Calculated properties

crystal & case & method & remark & quadrupole coupling C_Q of ²H [MHz] & field-gradient asymmetry η \\
\hline
InGaZnO$_{4}$ (amorphous, low density, 5.53 g/cm³) & H atom (neighbours Ga at 1.69 Å (which has 4 O), Zn at 1.77 Å (3 O); nearest O at 2.62 and 2.69 Å) at an O vacancy holding one H (charge +1; as H on metal; the missing O was bonded to 1 In, 1 Ga and 2 Zn; nearest metals Ga at 1.9 Å, Zn at 2.0 Å, In at 2.3 Å, Zn at 2.6 Å and Ga at 3.5 Å) & LAK on r²SCAN geometries & such values missed their lab check, which had only other elements; a learned potential made the glass & 0.059 & 0.52 \\